Formula; Symmetry; Case; Method; Remark; Ionization potential [eV]
Y3CuO6; P-1; (110) surface, 11.5 Å film; HISS; -; 7.19
YScIn2N4; I-4m2; (100) surface, 9.4 Å film; r2SCAN; -; 4.03
ordered Hf0.25Zr0.25Ti0.5Se2; -; free-standing 2D crystal; r2SCAN; -; 5.65
monoclinic Ge3Se4; C2/m; (010) facet, 5.6 Å thick film; r²SCAN+SOC; -; 4.75
monoclinic K2HOBr; P2_1/m; (100) facet, 6.3 Å thick film; SG4; -; 4.30
orthorhombic BeZnS2; Pmn2_1; (010) facet, 7.2 Å thick film; HSE12s; -; 6.72
BiSF; -; free-standing 2D crystal; HSEsol; doubtful; 7.64
rhombohedral MgCN2; R-3m; (11-20) facet, 6.5 Å thick film; r2SCAN; -; 5.78
ScVO3; R-3; (0001) surface, 9.3 Å film; HSE06; -; 6.34
ZnSiO3; R3m; (11-20) surface, 11.0 Å film; HSE06; -; 8.01
KInGe2O6; C2/c; (001) surface, 5.4 Å film; HISS; -; 7.69
trigonal ordered Cd0.25Hg0.5Zn0.25S; P3m1; (11-20) facet, 4.0 Å thick film; PBEsol; -; 5.78
tetragonal NaBeP; P4/nmm; (100) facet, 5.6 Å thick film; N12-SX; -; 4.02
triclinic CsTiSeS2; P-1; (100) facet, 16.1 Å thick film; HSE06; -; 5.52
Na2Tl3Br5; -; slab model of the (100) surface, thickness t ≈ 13 Å (ordered-cell indices), In substitution at the outermost Tl sites; HSE06; -; 6.31
cubic CsBaIrH6; F-43m; (110) facet, 11.7 Å thick film; HSE06; -; 4.88
GaAl4N5; I4/m; (110) surface, 4.6 Å film; HSE06; -; 5.79
monoclinic ordered Ga0.25Al0.75P0.5Sb0.5; Cm; (010) facet, 6.2 Å thick film; PBEsol; -; 5.24
monoclinic AgP2VS6; P2/c; free-standing 2D crystal, 1L; r²SCAN+D3(BJ); not the ground state; 6.11
monoclinic HgTl2SnI4; C2/m; (010) facet, 11.6 Å thick film; PBEsol; -; 5.25
orthorhombic Mg2ZnS2Se; Cmc2_1; (110) facet, 6.0 Å thick film; LDA; -; 6.47
orthorhombic Ga3NPAs; Imm2; (010) facet, 7.4 Å thick film; MS2; -; 4.74
orthorhombic Ca3PbH2; Cmcm; (110) facet, 20.8 Å thick film; HSE06; -; 3.15
tetragonal Al2SiTe; I-42d; (110) facet, 14.7 Å thick film; PBEsol; -; 4.93
monoclinic LaBiO2Se; P2_1/m; (110) facet, 10.3 Å thick film; LDA; -; 5.35
monoclinic PbCd2ZnSe4; Cm; (010) facet, 6.4 Å thick film; PBEsol; -; 5.28
alpha-Mg2C3; -; (100) facet, 15.8 Å thick film; HSE12s; -; 5.19
CsZnAs; P-6m2; (11-20) surface, 4.2 Å film; PBEsol; -; 3.03
tetragonal Hf2FePtSb2; I-42d; (110) facet, 8.8 Å thick film; r2SCAN; -; 4.11
monoclinic ordered Sn0.4Ge0.2Si0.4; C2/m; (100) facet, H-terminated 10.4 Å slab; HSEsol; doubtful: this k-mesh is coarse for a metal; 4.35
hexagonal RbY2TlS4; P-6m2; (11-20) facet, 6.0 Å thick film; r2SCAN; -; 4.28
tetragonal RbCaSb; P4/nmm; (100) facet, 16.0 Å thick film; r2SCAN; -; 3.50